Mg6Bi2AsN (Fm-3m), electrons
functional: HSE06 + spin-orbit coupling
max. power factor/τ (Seebeck magnitude ≥ 100 μV/K, T = 300 K): 0.62 ×10¹⁰ W/(m K² s)

TbNi(SO4)(OH)3 (Pnma)
functional: DFT-HSE06
high-frequency relative permittivity: 2.88
index of refraction: 1.70
linear birefringence: 0.019
sub-bandgap reflectance: 0.067
electronic polarizability: 12.0 Å³ per formula unit

Sr2B2O5 (P-1)
functional: DFT-r2SCAN
electron polaron coupling constant α: 2.81
e⁻ polaron binding energy: 164 meV
e⁻ polaron eff. mass: 1.0 m_e
Fröhlich α (holes): 9.51
average longitudinal optical (LO) phonon energy: 56 meV

Ta$_{4}$Li$_{2}$O$_{11}$ (R$\bar{3}$c, no. 167)
functional: DFT-r2SCAN
ΔE$_{f}$: -2.98 eV atom⁻¹

Ni$_{2}$Mn$_{3}$ (P4/mmm, no. 123)
functional: DFT-r2SCAN
Mn-projected ⟨ω$_{ph}$⟩: 198 cm⁻¹
Ni-projected ⟨ω$_{ph}$⟩: 196 cm⁻¹

BaTaSbO6 (P-31c)
functional: DFT-r2SCAN
high-frequency relative permittivity: 3.52
ionic contribution to the dielectric constant: 9.02
index of refraction: 1.88
linear birefringence: 0.214
sub-bandgap reflectance: 0.093
electronic polarizability: 15.5 Å³ per formula unit

copper(II) niobate (CuNb$_{2}$O$_{6}$) (Pbcn, no. 60)
functional: DFT-r2SCAN
one-dimensional rms displacement of Cu atoms at 298 K: 0.076 angstrom
one-dimensional rms displacement of Nb atoms at 298 K: 0.062 angstrom
one-dimensional rms displacement of O atoms at 298 K: 0.080 angstrom

Bi$_{2}$Sr$_{2}$O$_{5}$ (Pnma, no. 62)
functional: DFT-r2SCAN
remark: without LO-TO splitting
maximum zone-center phonon frequency (no LO-TO splitting): 665 cm⁻¹

Ag$_{2}$BaSe$_{2}$ (Pnma, no. 62)
functional: r2SCAN+rVV10
one-dimensional rms displacement of Ag atoms at 0 K: 0.051 angstrom
one-dimensional rms displacement of Ba atoms at 0 K: 0.043 angstrom
one-dimensional rms displacement of Se atoms at 0 K: 0.047 angstrom

Ca3Ga2Ge3O12 (Ia-3d)
functional: DFT-r2SCAN
Ca-projected ⟨ω$_{ph}$⟩: 234 cm⁻¹
Ga-projected ⟨ω$_{ph}$⟩: 228 cm⁻¹
Ge-projected ⟨ω$_{ph}$⟩: 302 cm⁻¹
O-projected ⟨ω$_{ph}$⟩: 470 cm⁻¹

VAgF$_{6}$ (P4$_{2}$/mcm, no. 132)
functional: r2SCAN + spin-orbit coupling
remark: The undoped crystal's own electrons and holes change the coefficient by 10 μV/K or more up to 10¹⁹ per cm³ at 900 K, and the second set's often at heavier doping and lower temperature too. Those values hang on the gap, and on giving electrons and holes the same relaxation time. r2SCAN usually makes a gap too narrow. HSE06 gives these bands a gap of 2.40 eV; The holes are so heavy that they may hop rather than move in bands, which the calculation assumes
intrinsic a-axis conductivity normalised by the relaxation time τ at 600 K: 7.5e-05 ×10¹⁸ per Ω m s
intrinsic a-axis conductivity normalised by the relaxation time τ at 900 K: 0.0048 ×10¹⁸ per Ω m s
σ$_{c}$/τ (undoped, 600 K): 8.1e-05 ×10¹⁸ per Ω m s
σ$_{c}$/τ (undoped, 900 K): 0.0053 ×10¹⁸ per Ω m s

TiIn$_{2}$MnO$_{6}$ (R3, no. 146)
functional: r2SCAN+U and HSE06
high-frequency relative permittivity: 4.63
ionic contribution to the dielectric constant: 13.1
index of refraction: 2.15
linear birefringence: 0.081
sub-bandgap reflectance: 0.133
electronic polarizability: 15.5 Å³ per formula unit

SrAl4O7 (Pmn21), electrons
functional: r2SCAN + spin-orbit coupling
S at carrier concentration 1e+18 cm⁻³ and T = 300 K: -386 μV/K
S at carrier concentration 1e+19 cm⁻³ and T = 300 K: -196 μV/K
S at carrier concentration 1e+20 cm⁻³ and T = 300 K: -60 μV/K

SrCd2Sb2 (P-3m1)
functional: r2SCAN and r2SCAN+rVV10
static ε$_{r}$: 20.3

InMg$_{2}$SbN$_{4}$ (Pmn2$_{1}$, no. 31), calculated at 600 K
functional: DFT-r2SCAN
heat-carrier mean free path (median): 120 nm
median heat-carrier speed: 3.2 km/s
median phonon lifetime (heat-carrying modes): 34 ps

CeHo3S6 (P21/m)
functional: DFT-r2SCAN
remark: 4f levels left out
calculated band gap: 0.46 eV

SnBeAg$_{2}$Te$_{4}$ (I$\bar{4}$2m, no. 121)
functional: r2SCAN+rVV10
root mean square atomic displacement (Ag, ∥ c, 298 K): 0.163 angstrom
u$_{rms}$,⊥c(Ag, 298 K): 0.178 angstrom
root mean square atomic displacement (Be, ∥ c, 298 K): 0.131 angstrom
u$_{rms}$,⊥c(Be, 298 K): 0.128 angstrom
root mean square atomic displacement (Sn, ∥ c, 298 K): 0.123 angstrom
u$_{rms}$,⊥c(Sn, 298 K): 0.113 angstrom

spinel zinc indate
functional: DFT-r2SCAN
volume per atom: 12.7 A^3/atom

Pd$_{2}$BaAs$_{2}$ (I4/mmm, no. 139)
functional: DFT-r2SCAN
frequency-pressure slope of the highest phonon mode: 5.2 cm-1/GPa
Grueneisen coefficient of the highest-lying vibrational mode: 2.23
minimum mode Grüneisen parameter for frequencies at or above 50 cm-1: 1.3
K$_{0}$: 82 GPa

Lu$_{2}$BaO$_{4}$ (Fd$\bar{3}$m, no. 227), hole carriers
functional: HSE06 + spin-orbit coupling
S at carrier concentration 1e+18 cm⁻³ and T = 900 K: 809 μV/K
S at carrier concentration 1e+19 cm⁻³ and T = 900 K: 611 μV/K
S at carrier concentration 1e+20 cm⁻³ and T = 900 K: 413 μV/K
S at carrier concentration 1e+21 cm⁻³ and T = 900 K: 216 μV/K

Sr$_{3}$Ba$_{3}$Sb$_{4}$As$_{2}$ (P$\bar{6}$2m, no. 189)
functional: r2SCAN and r2SCAN+rVV10
high-frequency relative permittivity: 9.70
ionic contribution to the dielectric constant: 4.14
index of refraction: 3.11
linear birefringence: 1.436
sub-bandgap reflectance: 0.264
electronic polarizability: 79.8 Å³ per formula unit

Ag$_{2}$BaSiSeS$_{3}$ (P1, no. 1)
functional: DFT-r2SCAN
remark: signs depend on the cell's orientation
electronic contribution to the Pockels coefficient r$_{43}$: 0.71 pm/V
electronic contribution to the Pockels coefficient r$_{53}$: 0.42 pm/V
electronic contribution to the Pockels coefficient r$_{11}$: -1.18 pm/V
electronic contribution to the Pockels coefficient r$_{22}$: -0.74 pm/V
electronic contribution to the Pockels coefficient r$_{62}$: 0.34 pm/V
electronic contribution to the Pockels coefficient r$_{32}$: 0.65 pm/V

SnNaP (P6$_{3}$mc, no. 186)
functional: DFT-HSE06
high-frequency relative permittivity: 8.97
index of refraction: 2.99
linear birefringence: 0.603
sub-bandgap reflectance: 0.249
electronic polarizability: 13.1 Å³ per formula unit

Bi$_{4}$O$_{7}$ (P$\bar{1}$, no. 2), hole carriers
functional: r2SCAN + spin-orbit coupling
remark: The undoped crystal's own electrons and holes change the coefficient by 10 μV/K or more up to 10¹⁸ per cm³ at 900 K, and the second set's often at heavier doping and lower temperature too. Those values hang on the gap, and on giving electrons and holes the same relaxation time. r2SCAN usually makes a gap too narrow. HSE06 gives these bands a gap of 2.14 eV
S at carrier concentration 1e+18 cm⁻³ and T = 900 K: 764 μV/K
S at carrier concentration 1e+19 cm⁻³ and T = 900 K: 587 μV/K
S at carrier concentration 1e+20 cm⁻³ and T = 900 K: 388 μV/K
S at carrier concentration 1e+21 cm⁻³ and T = 900 K: 188 μV/K

Sr$_{2}$GeSe$_{2}$S$_{2}$ (P2$_{1}$/m, no. 11)
functional: r2SCAN and r2SCAN+rVV10
high-frequency relative permittivity: 5.13
index of refraction: 2.26
linear birefringence: 0.053
sub-bandgap reflectance: 0.150
electronic polarizability: 25.3 Å³ per formula unit
highest polar LO phonon frequency: 416 cm⁻¹

ordered ZnGeAs$_{1.5}$P$_{0.5}$ (C2, no. 5)
functional: DFT-r2SCAN
position of the strongest Raman peak: 211 cm⁻¹
% of total integrated Raman intensity in the dominant peak: 26
Raman efficiency of the strongest peak: 5600 ×10⁻⁹ per cm per sr
Raman scattering efficiency dS/dΩ summed over all modes: 22000 ×10⁻⁹ per cm per sr
isotropic average of the electronic dielectric tensor: 12.58

Nb$_{3}$B$_{2}$ (P4/mbm, no. 127)
functional: DFT-r2SCAN
averaged Nb self-IFC: 293 N/m
averaged B self-IFC: 178 N/m

delafossite RhCuO$_{2}$ (R$\bar{3}$m, no. 166)
functional: DFT-r2SCAN
Cu-projected ⟨ω$_{ph}$⟩: 165 cm⁻¹
Rh-projected ⟨ω$_{ph}$⟩: 260 cm⁻¹
O-projected ⟨ω$_{ph}$⟩: 531 cm⁻¹

SiBPN$_{4}$ (R3, no. 146)
functional: DFT-r2SCAN
average longitudinal optical (LO) phonon energy: 118 meV

SrTi$_{4}$P$_{6}$O$_{24}$ (R$\bar{3}$, no. 148)
functional: DFT-r2SCAN
one-dimensional rms displacement of Sr atoms at 0 K: 0.055 angstrom
one-dimensional rms displacement of Ti atoms at 0 K: 0.039 angstrom
one-dimensional rms displacement of P atoms at 0 K: 0.039 angstrom
one-dimensional rms displacement of O atoms at 0 K: 0.060 angstrom

As2SeS2 (P21/c), at 300 K
functional: r2SCAN+rVV10
wavenumber below which vibrational modes carry 50% of the heat current: 31 cm⁻¹
wavenumber below which vibrational modes carry 90% of the heat current: 104 cm⁻¹

CrPSeS3 (C2/m)
functional: r2SCAN+rVV10
highest phonon frequency ω$_{max}$: 615 cm⁻¹
highest zone-center longitudinal optical phonon frequency: 615 cm⁻¹
phonon band center: 259 cm⁻¹
Debye characteristic temperature from the first moment of the phonon spectrum: 498 K
largest gap in the phonon spectrum: 113 cm⁻¹
ZPE: 48.2 meV per atom